| Crystal | Space group | Method | Result | experiment |
|---|---|---|---|---|
| Al2 Cu4 Y3 | C2/m | r2SCAN | spectral width of the hyperbolic regime 0.00 eV; average interband contribution to Im(ε) in the 800–2500 nm range 43 | - |
| Pt7SnSi2 | I4/mmm | r2SCAN | Pt 5d electron count per atom (filled states) 9.0; DOS-weighted average of E − E$_{F}$ over occupied Pt 5d states -3.83 eV; Sn 5s electron count per atom (filled states) 1.4; DOS-weighted average of E − E$_{F}$ over occupied Sn 5s states -8.42 eV; Sn 5p electron count per atom (filled states) 2.6; DOS-weighted average of E − E$_{F}$ over occupied Sn 5p states -5.11 eV | - |
| Bi2 Cs1 In1 Rb2 | Ibam | r²SCAN+rVV10 | energy above the convex hull 24 meV/atom; cohesive energy (E$_{coh}$) 2.18 eV/atom; crystallographic density D$_{x}$ 4.96 g/cm3; E$_{form}$ (SOC) -0.486 eV/atom | - |
| C$_{13}$H$_{16}$Br$_{2}$Zr | P$\bar{1}$ | r²SCAN+rVV10 | valence-band hole effective mass at an angle of 12° to c 4.2 mₑ; effective hole mass at 11 degrees from the direction perpendicular to the a–c plane 8.4 mₑ; hole effective mass at 24 degrees from the direction perpendicular to the bc plane 22 mₑ | - |
| Eu1 Na1 O8 Se2 | P$\bar{1}$ | r2SCAN | valence-band hole effective mass at an angle of 10° to c 5.8 mₑ; hole eff. mass (20° from [110]) 14 mₑ; hole eff. mass (13° from [1$\bar{1}$0]) 28 mₑ | - |
| Ba3 In2 P4 | Pnnm | r²SCAN+rVV10 | elastic stiffness constant C$_{44}$ 43.4 GPa; elastic stiffness constant C$_{55}$ 31.3 GPa; elastic stiffness constant C$_{66}$ 23.4 GPa | - |
| TiAgB | P-3m1 | r2SCAN | ε$_{1}$ at 633 nm -6.7; ε$_{2}$ at 633 nm 12 | - |
| B1 Pd2 Pt6 | Fm$\bar{3}$m | r2SCAN | absorption cross section per particle volume (C$_{abs}$/V) for a small sphere immersed in water, 400 to 700 nm 18 μm²/μm³; absorption cross section per particle volume (C$_{abs}$/V) for a small sphere immersed in water, 700 to 1350 nm 2.9 μm²/μm³ | - |
| Sc4 Zr1 | I4/m | r2SCAN | V$_{zz}$(Sc) 0.95 ×10²¹ V/m²; EFG asymmetry parameter η at the Sc site 0.91; magnitude of C$_{Q}$(Sc) 5.03 MHz; Sc NQR frequency ν$_{NQR}$ (highest line) 0.983 MHz; V$_{zz}$(Zr) 1.29 ×10²¹ V/m²; EFG asymmetry parameter η at the Zr site 0.00 | - |
| Al1 Ba1 In2 Zn1 | I$\bar{4}$m2 | r2SCAN | ε$_{2}$^inter(0.5 eV) 52; ε$_{2}$^inter(0.75 eV) 20; ε$_{2}$^inter(1 eV) 17; ε$_{2}$^inter(1.25 eV) 17; ε$_{2}$^inter(1.5 eV) 19; ε$_{2}$^inter(2 eV) 26 | - |
| Bi6 Cr5 Se16 | P$\bar{1}$ | r2SCAN | calculated fundamental gap including spin–orbit effects 0.00 eV | - |
| Al1 In1 La3 | Cmcm | r2SCAN | plasma energy 2.38 eV; rms electron group velocity at E$_{F}$ 3.40 ×10⁵ m/s; product of electrical resistivity ρ and carrier mean free path λ 31.7 ×10⁻¹⁶ Ω m²; smallest principal plasma frequency 1.45 eV; ħω_p (max) 2.86 eV; product of bulk resistivity and mean free path (ρ$_{0λ}$) along the optimal axis 22.5 ×10⁻¹⁶ Ω m² | - |
| Ag1 Ti1 Zn1 | P4/nmm | r2SCAN | V$_{zz}$(Ti) -1.02 ×10²¹ V/m²; EFG asymmetry parameter η at the Ti site 0.00; magnitude of C$_{Q}$(Ti) 6.09 MHz; Ti NQR frequency ν$_{NQR}$ (highest line) 1.31 MHz; V$_{zz}$(Ag) 1.85 ×10²¹ V/m²; EFG asymmetry parameter η at the Ag site 0.00 | - |
| F7 In3 Np1 | Cm | r²SCAN shifted to the HSE06 gap | n (λ = 589 nm, E nearly ⊥ bc) 1.84; refractive index (589 nm, 8° from c) 2.01; refractive index at 589 nm for light polarized along b 2.03 | - |
| K2 Nd1 Pm1 Te4 | P2/m | r²SCAN+rVV10 | Te 5p electron count per atom (filled states) 4.8; VBM-referenced center of mass of the occupied Te 5p partial DOS -1.56 eV | - |
| Al1 Nb1 Zr2 | Cmcm | r2SCAN | reflectivity for light of wavelength 450 nm 54 %; reflectivity for light of wavelength 550 nm 53 %; reflectivity for light of wavelength 633 nm 54 %; reflectivity for light of wavelength 650 nm 55 % | - |
| Mg15 V1 | P$\bar{6}$m2 | r2SCAN | average Bader charge of V -4.93 e | - |
| Ti4SnSe8 | R-3m | r2SCAN | resistivity × MFP, worst axis 230 ×10⁻¹⁶ Ω m²; current spin polarization 92 % | - |
| Ca1 Cu1 O2 | Pnma | r²SCAN+U | largest sphere-integrated spin magnetisation 0.61 Bohr magnetons; mean spin-splitting energy over the uppermost 1 eV of the occupied bands 0.023 eV; splitting between spin-up and spin-down bands averaged over the bottom 1 eV of empty states 0.007 eV; relative energy of the lowest-lying non-altermagnetic spin structure (lowest altermagnet taken as zero) 0.8 meV per magnetic atom | Ca1 Cu1 O2 (P4/mmm): ordered moment = 0.51 μB (for Cu) |
| Au2 Bi4 Pd1 | R$\bar{3}$m | r²SCAN+rVV10 | ε$_{1}$ at 633 nm -14; ε$_{2}$ at 633 nm 21 | - |
| B1 In1 Ni1 Rh2 | P4/mmm | r2SCAN | K$_{0}$ 205 GPa | - |
| Co1 La4 Ru1 | P2$_{1}$/c | r2SCAN | elastic stiffness constant C$_{46}$ -2.0 GPa | - |
| TlCo3O6 | C2/m | r²SCAN+U | elastic stiffness constant C$_{11}$ 317 GPa; elastic stiffness constant C$_{12}$ 84.7 GPa; elastic stiffness constant C$_{13}$ 65.6 GPa; elastic stiffness constant C$_{22}$ 329 GPa; elastic stiffness constant C$_{23}$ 69.2 GPa; elastic stiffness constant C$_{33}$ 209 GPa | - |
| H1 Li1 Pd1 | P4/mmm | r2SCAN | V$_{zz}$(Li) -0.08 ×10²¹ V/m²; EFG asymmetry parameter η at the Li site 0.00; magnitude of C$_{Q}$(Li) 0.076 MHz; Li NQR frequency ν$_{NQR}$ (highest line) 0.038 MHz; V$_{zz}$(Pd) 12.1 ×10²¹ V/m²; EFG asymmetry parameter η at the Pd site 0.00 | - |
| Pb4 S3 Se1 | R$\bar{3}$m | HSE06 | calculated direct band gap 0.78 eV; calculated fundamental gap including spin–orbit effects 0.26 eV; calculated lowest direct bandgap including spin-orbit interaction 0.26 eV | - |
| Cl6 Hg3 Se2 Zr1 | P$\bar{3}$m1 | r²SCAN+rVV10 | average electron effective mass 1.10 mₑ | - |
| Sc2 Te6 Tl3 U1 | C2/m | r²SCAN+rVV10 | energy above the convex hull 10 meV/atom; cohesive energy (E$_{coh}$) 4.03 eV/atom; crystallographic density D$_{x}$ 7.23 g/cm3; E$_{form}$ (SOC) -0.943 eV/atom | - |
| Np1 O5 S1 | C2/c | r2SCAN | μ$_{0M}$ 0.31 T | - |
| Ag1 La1 Pb2 S4 | Cmcm | r²SCAN+rVV10 | average Bader charge of Ag 0.34 e; average Bader charge of Pb 1.06 e; average Bader charge of La 1.93 e; average Bader charge of S -1.10 e | - |
| P1 S1 Y2 | R$\bar{3}$m | r2SCAN | reflectivity for light of wavelength 450 nm 23 %; reflectivity for light of wavelength 550 nm 13 %; reflectivity for light of wavelength 633 nm 3 %; reflectivity for light of wavelength 650 nm 6 % | - |
| Y2SeBr2 | R-3m | r²SCAN+rVV10 | ε$_{2}$^inter(0.5 eV) 27; ε$_{2}$^inter(0.75 eV) 6.4; ε$_{2}$^inter(1 eV) 2.0; ε$_{2}$^inter(1.25 eV) 0.96; ε$_{2}$^inter(1.5 eV) 1.1; ε$_{2}$^inter(2 eV) 6.0 | - |
| K3 Mg2 Na1 Pb2 | Pm | r2SCAN | V$_{zz}$(Na) 0.62 ×10²¹ V/m²; EFG asymmetry parameter η at the Na site 0.97; magnitude of C$_{Q}$(Na) 1.56 MHz; Na NQR frequency ν$_{NQR}$ (highest line) 0.894 MHz; V$_{zz}$(Mg) -3.66 ×10²¹ V/m²; EFG asymmetry parameter η at the Mg site 0.04 | - |